DFT results

When the (0 1 0) face of Rb2SrSn2Se4 (rubidium strontium tin selenide) (C2/m) (4.2 Å film) is calculated with r2SCAN meta-GGA, the CBM depth below vacuum is 3.19 eV. When a neutral sulfur vacancy defect (site 2 of 4) in TaMoS4 (tantalum molybdenum sulfide) (R3m) (24-atom cell) is calculated with vdW-DF-C09, the mean density of states in a window of roughly ±0.4 eV centred on EF is 0.219 states/eV per atom. We ran GGA-PBEsol on LaRh2P2 (lanthanum rhodium phosphide) (I4/mmm) and found that its ΔHf is -1.21 eV/atom. We ran GGA-PBEsol on the (0 1 0) face of Ca2Bi3 intermetallic (C2/m) (9.0 Å film) and found that its work function Φ is 2.16 eV. We ran HSE06 hybrid DFT on oxygen-site hydrogen (next to 1 Ni and 2 W) in wolframite-type NiWO4 (6.25% H) (remark: not the ground state) and found that its theoretical max. energy gap near EF is 2.592 eV, its theoretical energy separation between the highest filled and lowest empty states is 0.627 eV, its total magnetic moment per cell is 7 Bohr magnetons and its maximum site-projected spin moment is 1.725 Bohr magnetons. As measured, undoped NiWO4 (wolframite, P2/c) has a band gap of 2.97 eV. We ran r2SCAN+rVV10 on the (11-20) surface of PdNiF6 (R-3) (7.4 Å film) and found that its maximum site-projected spin moment is 1.699 Bohr magnetons. When the (1 1 0) face of Sr2RuH6 (strontium ruthenium hydride) (Fm-3m) (10.6 Å film) is calculated with HISS+SOC, the VBM depth below vacuum is 5.10 eV. We ran GGA-PBEsol on hafnium-site niobium in C14 HfFe2 (P63/mmc) (1 in 12) and found that its substitution energy E_sub is 0.63 eV. We ran HISS on ScSb5Se6Te3 (Cm) and found that its conduction-band effective mass is 0.33 m_0. When the (0 1 0) face of NaO (sodium oxide) (Immm) (14.5 Å film) is calculated with DFT-LDA, the CBM depth below vacuum is 2.58 eV. When the (0 0 1) face of Zr2CoGe (zirconium cobalt germanide) (P21/m) (20.6 Å film) is calculated with HSE06 hybrid DFT, the work function Φ is 2.87 eV. We ran HSE06 hybrid DFT on neutral calcium on the zinc site in CaMg6Zn6 intermetallic (P6/mmm) (39-atom cell) and found that its mean density of states in a window of roughly ±0.4 eV centred on EF is 0.290 states/eV per atom.